Computed values

At the r2SCAN ΔSCF on r2SCAN+rVV10 geometries level, a C atom (in C6H17N3Zr; bonded to 2 H, N and Zr) of the adsorbed product of the step O-Zr(NMe2)3* + O → O-Zr(NMe2)2(NMeCH2)* + OH (earlier: Zr(NMe2)4 binds at O-H and loses NMe2 as HNMe2) on hydroxylated α-cristobalite SiO2(101) (single silanols, 4.9 OH/nm²) (coverage = 0.61/nm2) (remark: not checked against measurements; the product may have lower forms) shows an initial-state part of the C 1s shift (relative to C bonded to 3 H and N in gaseous Zr(NMe2)4, a mean over 8 such atoms) of 0.50 eV.

According to optB88-vdW//rev-vdW-DF2, the surface reaction RuCl2(CO)3* + AlCl2* ⟶ RuCl(CO)3* + AlCl3* on the Al/Ru-terminated RuAl(110) slab (remark: the same calculation in rev-vdW-DF2 missed its lab check; the saddle has no imaginary mode on a rigid slab) has a ΔE‡ from the separately adsorbed reactants of 0.24 eV.

At the r2SCAN+rVV10 level, non-crystalline LaAlO3 (over an ensemble of 5 cells of 105 atoms) (remark: a learned potential made the glass) shows a density of 4.96 g/cm³.

At the r2SCAN-D4//ωB97X-D3(BJ) level, gaseous W(CO)4(NMe3) (name: tetracarbonyl(trimethylamine)tungsten) (remark: not checked against measurements) shows a first vertical ionization energy of 7.42 eV, an adiabatic ionization potential with rearrangement of the cation of 7.25 eV, a vertical EA of 0.93 eV, an electron affinity E(optimized neutral) − E(optimized anion) of 1.42 eV and an E(neutral) − E(anion) at the anion's equilibrium geometry of 1.69 eV.

At the RPBE at r2SCAN's lattice level, beryllium replacing gallium (Be_Ga) in CuAu-type As2GaIn (In and Ga in alternate (001) planes (the real alloy is mostly random), charge -1, D2d symmetry, local vibrational mode: the highest of 2, 2-fold degenerate) shows a harmonic vibrational frequency (64-site supercell, single k-point) of 466 1/cm.

At the rev-vdW-DF2 level, Ni(100) with adsorbed O3 and no other surface species or termination layer (coverage 1.04 per nm², reacted: split into 3 × O (on Ni), 2 O-O bonds opened) (remark: the same calculation in r2SCAN+rVV10 missed its lab check; other products may be lower) shows an E_ads for reactive adsorption from the gas phase (negative if exothermic) of -8.70 eV.

At the r2SCAN with HSE06 band edges level, vanadium replacing aluminum in InAl7N8 (indium aluminum nitride) [Cm, No. 8] (ordered alloy, Wyckoff position 4b, coordinated by 4 N at an average distance of 1.90 Å) (remark: this method missed its lab check) shows a maximum stable charge state, q_max of 2 e and a lower end of the stable charge-state range of -1 e.

According to r2SCAN on HSE06 geometries, the carbon–silicon complex (C_O–Si_Al) in sapphire (alumina) (charge +2, spin 1/2, about C1 symmetry, nucleus: O with 1 Si at 1.78 Å and 3 Al at 1.86 to 2.13 Å, 2.63 Å from the atom with the most spin) (remark: the sign means little, as η is near 1) has a nuclear quadrupole coupling constant of ¹⁷O of 3.39 MHz.